Calculated properties

| crystal | case | theory | remark | result |
|---|---|---|---|---|
| methylated amorphous SiO2 (a model of SiOCH), with 2.8 Si-CH3 and 1.4 OH per nm², carrying the product of C-H* + RuO4 → C-(RuO4·H)* | reaction RuO2(OH)(μ-O)* + H2 → RuHO(OH)2(μ-O)*, supercell area 1.45 nm², p_gas = 10 Pa | transition-state theory on HSE06-D3(BJ)//r2SCAN+rVV10 | not checked against measurements; one patch of a glass that a learned potential made; the product can fall back, so it assumes a further step that takes 1 s; the slab may have a lower form | log10(r_net / s⁻¹) per site at 150 °C, competing reactions neglected -11.8; log10(r_net / s⁻¹) per site at 250 °C, competing reactions neglected -9.0; log10(r_net / s⁻¹) per site at 350 °C, competing reactions neglected -7.2; log10(r_net / s⁻¹) per site at 450 °C, competing reactions neglected -5.9 |
| bare Ru(0001) | reaction RuO4 → RuO3* + O* at a full inhibitor layer of benzotriazole (bound by benzotriazole → C6H5N3*; 1.9 per nm²), 1.57 nm² cell, gas at 10 Pa | transition-state theory on r2SCAN+rVV10 | not checked against measurements; from a constrained structure, not a true saddle; with estimated vibrations | log10(r_net / s⁻¹) per site at 150 °C, competing reactions neglected 4.3; log10(r_net / s⁻¹) per site at 250 °C, competing reactions neglected 4.3; log10(r_net / s⁻¹) per site at 350 °C, competing reactions neglected 4.2 |
| clean W(110) | reaction Hf(OiPr)4 → C12H27HfO4* + H* (by C-H scission; Hf(OiPr)4 = tetraisopropoxohafnium) at a full inhibitor layer of acetic acid (bound by AcOH → C2H3O2* + ½ H2; 7.4 per nm²), less one molecule per cell,, supercell area 1.48 nm², p_gas = 10 Pa | transition-state theory on optB88-vdW//r2SCAN+rVV10 | not checked against measurements; assumes that the H is carried off; with estimated vibrations | log10(r_net / s⁻¹) per site at 150 °C, competing reactions neglected -24.7; log10(r_net / s⁻¹) per site at 250 °C, competing reactions neglected -21.2; log10(r_net / s⁻¹) per site at 350 °C, competing reactions neglected -18.8 |
| pristine (100) surface of TiN | reaction MoOCl4 → MoOCl3* + Cl* at a full inhibitor layer of acetylacetone (enol) (bound by Hacac → C5H7O2* + ½ H2; 3.4 per nm²), supercell area 1.78 nm², p_gas = 10 Pa | transition-state theory on rev-vdW-DF2//r2SCAN+rVV10 | not checked against measurements; a product has no bond to the surface, and might desorb; each molecule is taken to wait as the bound ion; its electronic state is in doubt; the adsorbed precursor is ionized, so this holds only at about one per cell; the product can fall back, so it assumes a further step that takes 1 s; with estimated vibrations | log10(r_net / s⁻¹) per site at 250 °C, competing reactions neglected -6.9; log10(r_net / s⁻¹) per site at 400 °C, competing reactions neglected -5.7; log10(r_net / s⁻¹) per site at 550 °C, competing reactions neglected -5.2 |
| clean Mo(110) | reaction MoOCl4 → MoOCl3* + Cl* at a full inhibitor layer of butylphosphonic acid (bound by BuPO3H2 → PC4H10O3* + ½ H2; 5.9 per nm²), less one molecule per cell,, supercell area 1.54 nm², p_gas = 10 Pa | transition-state theory on rev-vdW-DF2//r2SCAN+rVV10 | not checked against measurements; a product has no bond to the surface, and might desorb; each molecule is taken to wait as the bound ion; from a constrained structure, not a true saddle; the adsorbed precursor is ionized, so this holds only at about one per cell; the inhibitors move aside, over an unknown barrier; the product can fall back, so it assumes a further step that takes 1 s; the reference layer relaxed to a lower form; the top may be a constrained point on the way into the layer; with estimated vibrations | log10(r_net / s⁻¹) per site at 250 °C, competing reactions neglected -6.0; log10(r_net / s⁻¹) per site at 400 °C, competing reactions neglected -4.5; log10(r_net / s⁻¹) per site at 550 °C, competing reactions neglected -4.1 |
| amorphous Al2O3 with 7.2 OH per nm² | reaction O-H* + Hf(MeCp)2Me2 → O-Hf(MeCp)Me2* + MeCpH (Hf(MeCp)2Me2 = dimethylbis(methylcyclopentadienyl)hafnium), 2.22 nm² cell, gas at 10 Pa | transition-state theory on HSE06-D3(BJ)//r2SCAN+rVV10 | r2SCAN+rVV10 missed its lab check on sticking probabilities; includes a surface proton's move; one patch of a glass that a learned potential made; the slab has a lower form; with estimated vibrations | log10(r_net / s⁻¹) per site at 150 °C, competing reactions neglected -0.3; log10(r_net / s⁻¹) per site at 250 °C, competing reactions neglected -0.8; log10(r_net / s⁻¹) per site at 350 °C, competing reactions neglected -1.2; log10(r_net / s⁻¹) per site at 450 °C, competing reactions neglected -1.4 |
| amorphous HfO2 with 6.7 OH per nm² | reaction O-H* + MoCl5 → O-MoCl4* + HCl at a full inhibitor layer of 3-hexyne (bound by hexyne + H* → C6H11*; 2.5 per nm²), less one molecule per cell,, 1.19 nm² cell, gas at 10 Pa | transition-state theory on optB88-vdW//r2SCAN+rVV10 | not checked against measurements; from a constrained structure, not a true saddle; one patch of a glass that a learned potential made; the true top may be higher; with estimated vibrations | log10(r_net / s⁻¹) per site at 250 °C, competing reactions neglected 4.1; log10(r_net / s⁻¹) per site at 400 °C, competing reactions neglected 4.1; log10(r_net / s⁻¹) per site at 550 °C, competing reactions neglected 4.0 |
| amorphous Si3N4 with 4.3 NH2 and 4.3 NH per nm² | reaction N-H* + Mo(MeCp)(CO)2(NO) → N-Mo(CO)2(NO)* + MeCpH (Mo(MeCp)(CO)2(NO) = dicarbonyl(methylcyclopentadienyl)(nitrosyl)molybdenum) at a full inhibitor layer of acetylacetone (enol) (bound by Hacac + NH2* → C5H7O2* + NH3; 3.4 per nm²), less one molecule per cell,, 1.16 nm² cell, gas at 10 Pa | transition-state theory on r2SCAN+rVV10 | not checked against measurements; an unconfirmed saddle; its edge-sharing tetrahedra may be unusually reactive; one patch of a glass that a learned potential made; the separated products may be too high; the slab has a lower form; with estimated vibrations | log10(r_net / s⁻¹) per site at 150 °C, competing reactions neglected -21.6; log10(r_net / s⁻¹) per site at 250 °C, competing reactions neglected -17.9; log10(r_net / s⁻¹) per site at 350 °C, competing reactions neglected -15.4 |
| clean Cu(111) | reaction FC6H4NH2 → C6H5FN* + H* (by N-H scission), supercell area 0.88 nm², p_gas = 10 Pa | transition-state theory on rev-vdW-DF2//r2SCAN+rVV10 | this method missed its lab check on sticking probabilities; assumes that the H is carried off | log10(r_net / s⁻¹) per site at 150 °C, competing reactions neglected -6.8; log10(r_net / s⁻¹) per site at 250 °C, competing reactions neglected -5.6; log10(r_net / s⁻¹) per site at 350 °C, competing reactions neglected -4.7; log10(r_net / s⁻¹) per site at 450 °C, competing reactions neglected -4.0 |
| hydroxylated monoclinic ZrO2(-111) with 4.5 bridging OH nm⁻² | reaction O-H* + Hf(NMe2)4 → O-Hf(NMe2)3* + HNMe2 (Hf(NMe2)4 = tetrakis(dimethylamido)hafnium) at a full inhibitor layer of aniline (bound by aniline + OH* → C6H6N* + H2O; 2.3 per nm²), supercell area 1.33 nm², p_gas = 10 Pa | transition-state theory on optB88-vdW//r2SCAN+rVV10 | not checked against measurements; from a constrained structure, not a true saddle; the top may be a constrained point on the way into the layer; with estimated vibrations | log10(r_net / s⁻¹) per site at 150 °C, competing reactions neglected 4.1; log10(r_net / s⁻¹) per site at 250 °C, competing reactions neglected 3.9; log10(r_net / s⁻¹) per site at 350 °C, competing reactions neglected 3.1 |